Relaxed structures from a DFT study of a vacancy of B beside O on N's site in free-standing monolayer h-BN

They can include metastable forms and reference structures, such as a clean host or a free molecule. Learned potentials proposed many of the starting structures, and made any amorphous part.

A slab (B80N80O), relaxed in rev-vdW-DF2:
161
Lattice="22.5838 0 0 -11.2919 19.5581 0 0 0 16" pbc="T T F"
B 2.441 0.021 8.009
B 4.983 0.003 8.01
B 7.509 0.001 8.005
B 10.031 0.001 7.997
B 12.553 0.001 7.99
B 15.075 0.001 7.986
B 17.6 0.003 7.987
B 20.142 0.021 7.989
N 7.51 1.449 8.006
N 10.032 1.448 7.998
N 12.552 1.448 7.991
N 15.073 1.449 7.987
N 2.457 1.469 8.013
N 4.987 1.453 8.012
N 17.596 1.453 7.988
N 20.126 1.469 7.996
O 0 1.575 8.008
B -1.22 2.222 8.004
B 1.22 2.222 8.013
B 3.73 2.179 8.015
B 6.252 2.172 8.011
B 8.772 2.169 8.004
B 11.292 2.169 7.996
B 13.812 2.169 7.99
B 16.332 2.172 7.989
B 18.854 2.179 7.994
N 3.75 3.63 8.019
N 6.261 3.62 8.015
N 8.776 3.617 8.007
N 11.292 3.616 8
N 13.808 3.617 7.995
N 16.323 3.62 7.994
N 18.834 3.63 7.998
N -1.25 3.663 8.008
N 1.25 3.663 8.016
B 5.009 4.348 8.018
B 7.52 4.341 8.013
B 10.034 4.338 8.006
B 12.55 4.338 8
B 15.064 4.341 7.996
B 17.575 4.348 7.998
B -2.508 4.371 8.005
B 0 4.388 8.013
B 2.508 4.371 8.019
N -2.509 5.816 8.008
N 0 5.828 8.015
N 2.509 5.816 8.02
N 5.013 5.798 8.02
N 7.523 5.79 8.016
N 10.035 5.786 8.01
N 12.549 5.786 8.005
N 15.061 5.79 8.002
N 17.57 5.798 8.003
B -3.765 6.532 8.007
B -1.257 6.545 8.013
B 1.257 6.545 8.018
B 3.765 6.532 8.021
B 6.27 6.517 8.019
B 8.78 6.511 8.015
B 11.292 6.508 8.01
B 13.804 6.511 8.006
B 16.314 6.517 8.005
N -3.764 7.979 8.011
N -1.255 7.989 8.014
N 1.255 7.989 8.018
N 3.764 7.979 8.021
N 6.271 7.966 8.02
N 8.78 7.958 8.018
N 11.292 7.956 8.015
N 13.804 7.958 8.011
N 16.313 7.966 8.01
B -5.019 8.697 8.011
B -2.511 8.708 8.013
B 0 8.712 8.016
B 2.511 8.708 8.019
B 5.019 8.697 8.02
B 7.526 8.685 8.019
B 10.036 8.679 8.017
B 12.547 8.679 8.015
B 15.057 8.685 8.012
N -5.018 10.144 8.014
N 5.018 10.144 8.018
N 7.525 10.132 8.019
N 10.036 10.125 8.019
N 12.548 10.125 8.019
N 15.059 10.132 8.016
N -2.51 10.154 8.013
N 0 10.158 8.014
N 2.51 10.154 8.016
B 11.292 10.846 8.02
B -6.273 10.863 8.016
B -3.766 10.874 8.014
B -1.256 10.88 8.013
B 1.256 10.88 8.013
B 3.766 10.874 8.015
B 6.273 10.863 8.016
B 8.781 10.85 8.018
B 13.803 10.85 8.018
N -6.272 12.311 8.017
N -3.765 12.322 8.013
N -1.256 12.327 8.01
N 1.256 12.327 8.009
N 3.765 12.322 8.01
N 6.272 12.311 8.012
N 8.779 12.296 8.016
N 11.292 12.291 8.02
N 13.805 12.296 8.02
B -5.021 13.042 8.014
B -2.512 13.049 8.01
B 2.512 13.049 8.006
B 5.021 13.042 8.007
B 7.528 13.028 8.011
B 10.036 13.011 8.017
B 12.548 13.011 8.02
B 15.055 13.028 8.018
B 0 13.051 8.007
N -7.528 14.476 8.017
N -5.023 14.491 8.013
N -2.513 14.497 8.007
N 0 14.498 8.002
N 2.513 14.497 8
N 5.023 14.491 8.001
N 7.528 14.476 8.005
N 10.034 14.454 8.013
N 12.55 14.454 8.019
B -6.28 15.212 8.014
B -3.77 15.218 8.009
B -1.257 15.221 8.003
B 1.257 15.221 7.998
B 3.77 15.218 7.997
B 6.28 15.212 7.999
B 8.787 15.188 8.005
B 11.292 15.163 8.015
B 13.797 15.188 8.017
N -8.784 16.634 8.013
N 8.784 16.634 7.997
N 11.292 16.594 8.01
N -6.287 16.662 8.012
N -3.774 16.667 8.007
N -1.258 16.669 7.999
N 1.258 16.669 7.994
N 3.774 16.667 7.991
N 6.287 16.662 7.992
B 10.065 17.336 7.997
B 12.519 17.336 8.009
B -7.548 17.383 8.012
B -5.034 17.388 8.009
B -2.518 17.39 8.002
B 0 17.39 7.995
B 2.518 17.39 7.99
B 5.034 17.388 7.989
B 7.548 17.383 7.991
N -9.993 18.736 7.999
N 9.993 18.736 7.979
N -7.569 18.835 8.01
N -5.045 18.838 8.008
N -2.522 18.838 8.001
N 0 18.838 7.993
N 2.522 18.838 7.988
N 5.045 18.838 7.986
N 7.569 18.835 7.988

A slab (B80N80O, charge -1, net moment 1 μB), relaxed in rev-vdW-DF2:
161
Lattice="22.5838 0 0 -11.2919 19.5581 0 0 0 16" pbc="T T F"
O 0 1.598 7.902
B 10.032 -0.001 8.006
B 12.552 -0.001 8.005
N 7.514 1.448 8.005
N 10.033 1.448 8.001
N 12.551 1.448 7.998
N 15.07 1.448 7.999
N 2.461 1.463 7.984
N 4.992 1.45 8.006
N 17.592 1.45 7.998
N 20.123 1.462 7.979
B -1.223 2.213 7.956
B 1.223 2.213 7.959
B 3.721 2.167 7.999
B 6.247 2.167 8.007
B 8.771 2.168 8.004
B 11.292 2.168 8
B 13.813 2.168 7.999
B 16.337 2.167 7.999
B 18.863 2.167 7.991
N 3.751 3.629 8.008
N 6.262 3.62 8.012
N 8.777 3.618 8.009
N 11.292 3.617 8.004
N 13.807 3.618 8.002
N 16.321 3.62 8.002
N 18.833 3.629 7.999
N -1.253 3.666 7.99
N 1.253 3.666 7.995
B 5.006 4.344 8.018
B 7.518 4.34 8.017
B 10.034 4.339 8.012
B 12.55 4.339 8.009
B 15.066 4.34 8.008
B 17.578 4.344 8.008
B -2.508 4.368 8.006
B 0 4.382 8.002
B 2.508 4.368 8.014
N -2.51 5.818 8.026
N 0 5.829 8.027
N 2.51 5.818 8.035
N 5.014 5.798 8.034
N 7.523 5.791 8.031
N 10.035 5.788 8.025
N 12.548 5.788 8.021
N 15.06 5.791 8.02
N 17.57 5.798 8.022
B -3.764 6.53 8.033
B -1.256 6.541 8.036
B 1.256 6.541 8.04
B 3.764 6.53 8.043
B 6.269 6.517 8.041
B 8.779 6.513 8.037
B 11.292 6.512 8.032
B 13.805 6.513 8.029
B 16.315 6.517 8.029
N -3.764 7.979 8.048
N 13.803 7.961 8.046
N 16.313 7.967 8.045
B -3.768 15.217 8.05
B -1.256 15.218 8.044
B 1.256 15.218 8.045
N -6.278 16.659 8.049
N -3.768 16.663 8.035
N -1.256 16.666 8.03
N 1.256 16.665 8.03
N 3.768 16.663 8.035
N 6.278 16.659 8.048
B -7.549 17.385 8.049
B -5.032 17.386 8.033
B -2.516 17.388 8.025
B 0 17.388 8.022
B 2.516 17.388 8.024
B 5.033 17.386 8.032
B 7.549 17.385 8.048
N -7.552 18.833 8.025
N -5.034 18.835 8.018
N -2.517 18.836 8.012
N 0 18.836 8.009
N 2.517 18.836 8.009
N 5.034 18.835 8.014
N 7.552 18.833 8.021
B -8.868 19.541 8.022
B 8.868 19.541 8.018
B -6.309 19.552 8.014
B -3.782 19.556 8.011
B 3.782 19.556 8.006
B 6.309 19.552 8.009
N -1.255 7.989 8.052
N 1.255 7.989 8.057
N 3.764 7.979 8.059
N 6.271 7.967 8.057
N 8.78 7.961 8.054
N 11.292 7.959 8.05
B -5.019 8.697 8.053
B -2.511 8.706 8.056
B 0 8.709 8.06
B 2.511 8.706 8.063
B 5.019 8.697 8.064
B 7.526 8.689 8.063
B 10.036 8.685 8.061
B 12.547 8.685 8.057
B 15.058 8.689 8.053
N -5.017 10.144 8.064
N 5.017 10.144 8.074
N 7.525 10.135 8.077
N 10.036 10.13 8.078
N 12.548 10.13 8.074
N 15.059 10.135 8.068
N -2.509 10.153 8.065
N 0 10.156 8.068
N 2.509 10.153 8.072
B -6.273 10.866 8.069
B -3.765 10.873 8.066
B -1.255 10.877 8.067
B 1.255 10.877 8.07
B 3.765 10.873 8.074
B 6.273 10.866 8.078
B 8.781 10.859 8.083
B 11.292 10.857 8.083
B 13.802 10.859 8.077
N -6.27 12.31 8.075
N -3.763 12.32 8.067
N -1.255 12.324 8.065
N 1.255 12.324 8.068
N 3.763 12.32 8.074
N 6.27 12.31 8.082
N 8.779 12.301 8.091
N 11.292 12.298 8.095
N 13.805 12.301 8.087
B -7.528 13.034 8.081
B -5.02 13.043 8.068
B -2.511 13.047 8.062
B 0 13.048 8.062
B 2.511 13.047 8.066
B 5.02 13.043 8.074
B 7.527 13.034 8.086
B 10.036 13.029 8.096
B 12.548 13.029 8.094
N -7.523 14.475 8.078
N -5.018 14.488 8.062
N -2.51 14.493 8.053
N 0 14.495 8.051
N 2.51 14.493 8.055
N 5.018 14.488 8.065
N 7.523 14.475 8.081
N 10.033 14.463 8.098
N 12.551 14.463 8.097
B -6.279 15.214 8.063
B 3.769 15.217 8.052
B 6.279 15.214 8.066
B 8.784 15.203 8.086
B 11.292 15.196 8.098
B 13.8 15.203 8.084
N -8.779 16.635 8.074
N 8.779 16.635 8.074
N 11.292 16.614 8.095
B 10.055 17.381 8.078
B 12.529 17.381 8.079
N -10.029 18.77 8.064
N 10.029 18.77 8.061

A slab (B80N80O, charge -2), relaxed in rev-vdW-DF2:
161
Lattice="22.5838 0 0 -11.2919 19.5581 0 0 0 16" pbc="T T F"
N 9.988 18.766 7.311
B 8.857 19.485 7.601
N 20.115 1.441 7.715
B 10.044 17.444 7.729
N 17.583 1.446 7.839
B 18.87 2.148 7.796
N 18.832 3.619 7.846
N 15.065 1.447 7.933
B -1.223 2.167 7.856
B 16.338 2.161 7.883
N -1.253 3.64 7.906
N 13.805 3.62 7.946
N 16.319 3.619 7.882
B -2.502 4.346 7.88
B 15.068 4.339 7.917
B 17.582 4.335 7.873
N -2.508 5.805 7.909
N 15.06 5.793 7.926
N 17.57 5.794 7.895
B -3.76 6.519 7.907
B 16.317 6.515 7.915
N -3.763 7.972 7.922
N 16.313 7.967 7.926
B -5.017 8.694 7.925
B -2.508 8.695 7.942
B 15.058 8.694 7.944
N -5.016 10.142 7.93
N -2.508 10.144 7.947
N 15.057 10.141 7.949
B -6.273 10.869 7.938
B -3.763 10.868 7.937
N -6.269 12.312 7.939
N -3.76 12.314 7.937
B -5.018 13.041 7.937
N -5.012 14.484 7.942
N 8.773 16.65 7.936
B 7.541 17.385 7.937
N 7.525 18.826 7.871
B 6.301 19.544 7.899
N 10.035 1.448 8.017
N 12.549 1.447 7.982
O 0 1.567 7.991
B 8.771 2.167 8.046
B 11.292 2.169 8.001
B 13.813 2.167 7.954
N 11.292 3.62 8.002
B 0 4.35 7.991
B 10.033 4.342 8.03
B 12.551 4.342 7.975
N 0 5.808 7.991
N 10.036 5.793 8.03
N 12.548 5.793 7.977
B -1.253 6.522 7.951
B 1.254 6.522 8.033
B 11.292 6.519 8.005
B 13.805 6.517 7.954
N -1.254 7.976 7.96
N 1.254 7.976 8.025
N 8.781 7.967 8.048
N 11.292 7.967 8.006
N 13.803 7.967 7.961
B 0 8.695 7.993
B 2.508 8.695 8.048
B 10.037 8.697 8.026
B 12.547 8.697 7.985
N 0 10.145 7.994
N 2.508 10.144 8.044
N 10.037 10.142 8.024
N 12.547 10.142 7.989
B -1.254 10.868 7.97
B 1.254 10.868 8.02
B 8.783 10.875 8.04
B 11.292 10.878 8.007
B 13.801 10.875 7.971
N -1.253 12.315 7.971
N 1.253 12.315 8.019
N 8.781 12.315 8.034
N 11.292 12.316 8.007
N 13.803 12.315 7.977
B -7.528 13.047 7.958
B -2.509 13.04 7.953
B 0 13.04 7.995
B 2.509 13.04 8.039
B 7.528 13.047 8.049
B 10.039 13.061 8.008
B 12.545 13.061 8.004
N -7.52 14.482 7.965
N -2.506 14.486 7.956
N 0 14.487 7.995
N 2.506 14.486 8.036
N 7.52 14.482 8.041
N 10.036 14.491 7.985
N 12.547 14.491 8.026
B -8.784 15.23 8.009
B -6.276 15.215 7.963
B -3.765 15.213 7.953
B -1.255 15.212 7.977
B 1.255 15.212 8.015
B 3.765 15.213 8.043
B 6.275 15.215 8.038
B 8.784 15.23 7.998
B 11.292 15.263 8.005
N -6.265 16.654 7.993
N -3.759 16.658 7.969
N -1.253 16.659 7.983
N 1.253 16.659 8.01
N 3.759 16.658 8.027
N 6.265 16.654 8.006
N 11.292 16.68 8.004
B -5.026 17.383 7.995
B -2.513 17.384 7.983
B 0 17.384 7.997
B 2.513 17.384 8.011
B 5.026 17.383 8.002
N -5.019 18.831 8.031
N -2.51 18.832 8.004
N 0 18.833 7.998
N 2.51 18.832 7.992
N 5.019 18.831 7.965
B -3.777 19.553 8.033
B -1.259 19.555 8.006
B 1.258 19.555 7.991
B 3.777 19.552 7.963
N 7.519 1.447 8.064
B 1.223 2.168 8.128
B 6.246 2.161 8.113
N 1.253 3.64 8.076
N 3.752 3.619 8.143
N 6.265 3.619 8.115
N 8.778 3.62 8.057
B 2.502 4.346 8.105
B 5.002 4.335 8.12
B 7.516 4.339 8.083
N 2.508 5.805 8.077
N 5.014 5.794 8.099
N 7.524 5.793 8.077
B 3.76 6.519 8.084
B 6.266 6.515 8.085
B 8.779 6.517 8.052
N 3.763 7.972 8.07
N 6.271 7.968 8.076
B 5.017 8.694 8.073
B 7.526 8.694 8.062
N 5.016 10.142 8.069
N 7.526 10.141 8.059
B 3.763 10.868 8.058
B 6.273 10.869 8.065
N 3.76 12.314 8.058
N 6.269 12.312 8.064
B 5.018 13.041 8.062
N 5.012 14.484 8.057
N -8.773 16.65 8.069
B -7.541 17.386 8.063
N -7.525 18.827 8.125
B -6.301 19.544 8.096
N 5.001 1.446 8.154
B 3.714 2.148 8.195
N 2.469 1.442 8.274
B -10.043 17.445 8.275
B -8.858 19.486 8.395
N -9.987 18.768 8.689
